When Al(CH3)2Cl2 adsorbed on Al/Ni-terminated NiAl(110) is calculated with optB88-vdW//rev-vdW-DF2 (remark: the same calculation in rev-vdW-DF2 missed its lab check), the formation energy (reference phases: Al(s), CH4(g), HCl(g), H2(g)) is -2.42 eV.
When one added water molecule (whole or as two hydroxyls) in amorphous Ga-Zn oxide (Ga:Zn = 1:5) (at a site beside a void where it rests at charge 0 as two hydroxyls, with O bonded to Zn at 2.01 Å, Zn at 2.05 Å, Zn at 2.09 Å, and O bonded to Ga at 1.94 Å, Zn at 2.07 Å, Zn at 2.12 Å, Fermi level at the conduction band minimum, against water vapour) is calculated with HISS (remark: a learned potential made the glass; not checked against measurements, and a related check on crystals missed; without dispersion; one site in one model; includes a lasting rearrangement of the glass), the formation energy in charge state 0 is -1.22 eV.
We ran rev-vdW-DF2 on CH adsorbed on Si-terminated tetragonal WSi2(112) (remark: this method missed its lab check; the surface itself rearranges) and found that its formation energy relative to CH4(g) and H2(g) is 0.76 eV.
We ran rev-vdW-DF2 on HCO on the Si-terminated (111) surface of C54-phase TiSi2 (remark: this method missed its lab check; some starts fell apart, so it may be short-lived) and found that its ΔE_f (vs. CH4(g), H2O(g), H2(g)) is 1.31 eV.
When one Cl atom replacing one O atom in amorphous In-Ga-Zn oxide (In:Ga:Zn atomic ratio 1:4:1) (on a threefold O site with Ga neighbors at 1.90, 1.90 and 1.92 Å in the pristine host, Fermi energy at the conduction band edge, with respect to ½Cl2 and ½O2) is calculated with DFT (r2SCAN) (remark: a learned potential made the glass; not checked against measurements; one site in one model; may include the glass's own relaxation; includes a lasting rearrangement of the glass), the formation energy in charge state +1 is 2.34 eV and the formation energy in charge state -1 is 3.17 eV.
When P2 adsorbed on Al-terminated RuAl(100) is calculated with RPBE//rev-vdW-DF2 (remark: the same calculation in rev-vdW-DF2 missed its lab check), the formation energy relative to PH3(g) and H2(g) is -0.97 eV.
We ran r2SCAN+rVV10//rev-vdW-DF2 on CC(CF3)O on the (111) surface of iridium (remark: the same calculation in rev-vdW-DF2 missed its lab check) and found that its formation energy (gas-phase reference states: CH4, H2O, HF, H2) is 5.34 eV.
When AlH3Br on the (110) surface of molybdenum is calculated with optB88-vdW//rev-vdW-DF2 (remark: the same calculation in rev-vdW-DF2 missed its lab check; a bond is so stretched that an adsorbate may be little more than its pieces; some starts fell apart, so it may be short-lived), the reaction energy of formation from solid aluminum, gaseous HBr and gaseous H2 is -3.91 eV.